## o-HfO₂ in Pca2₁, orthorhombic, Y_Hf defect, charge +1, spin 1, about C1 symmetry, nucleus: O with 2 Hf at 2.02 to 2.12 Å and 1 Y at 2.41 Å, 2.33 Å from the atom with the most spin
HSE06 results
remark: a lower, rearranged state exists; the defect's images may have set the spin's place; the electron may be partly the host's own
isotropic part of the ¹⁷O hyperfine tensor: -21.4 MHz
anisotropic part b of the ¹⁷O hyperfine interaction (A∥ = a_iso + 2b): -29.8 MHz
C_Q(¹⁷O): -6.15 MHz
electric field gradient asymmetry parameter: 0.47
integrated spin magnetization in the atom's Voronoi volume: 0.372 electrons
N_s↑ − N_s↓ in the atom's PAW sphere: 0.008 electrons

## α-Al2O3 in R-3c, Ga on Al's site next to a vacancy of O, charge -1, spin 1/2, about C1 symmetry, nucleus: O with 4 Al at 1.85 to 2.02 Å, 2.96 Å from the atom with the most spin
r2SCAN on HSE06 geometries results
remark: in a test radical the isotropic part was over 25% off the all-electron value
isotropic part of the ¹⁷O hyperfine tensor: -45.0 MHz
anisotropic part b of the ¹⁷O hyperfine interaction (A∥ = a_iso + 2b): -5.96 MHz